HSE06 hybrid DFT gives CaPtSiGe2 in I4mm (+2.4% biaxial strain in the (110) plane) (remark: without LO-TO splitting) a top zone-centre optical mode of 350 cm⁻¹.
r2SCAN meta-GGA gives CSi$_7$ in Pmm2, No. 25 (fixed Ge$_7$C cell) (remark: without LO-TO splitting) a top zone-centre optical mode of 619 cm⁻¹.
GGA-PBEsol gives Pb3S2Se in I4/mmm (at 2 GPa) (remark: without LO-TO splitting) a top zone-centre optical mode of 194 cm⁻¹.
GGA-PBEsol gives HfMoNiSi$_2$ in I$\bar{4}$m2, No. 119 (remark: without LO-TO splitting) a top zone-centre optical mode of 514 cm⁻¹.
r2SCAN meta-GGA predicts that SbSeO in I4/mmm (remark: without LO-TO splitting) has a top zone-centre optical mode of 382 cm⁻¹.
PBE0 gives GaInO$_8$P$_2$ in C2, No. 5 (remark: without LO-TO splitting) a top zone-centre optical mode of 1195 cm⁻¹.
r2SCAN meta-GGA gives F$_6$InNaRb$_2$ in I4/m, No. 87 ((110) plane strained biaxially by +1.2%) (remark: doubtful; without LO-TO splitting) a top zone-centre optical mode of 507 cm⁻¹.
BEEF-vdW gives HgPb$_3$S$_2$Se$_2$ in Pmm2, No. 25 (remark: without LO-TO splitting) a top zone-centre optical mode of 189 cm⁻¹.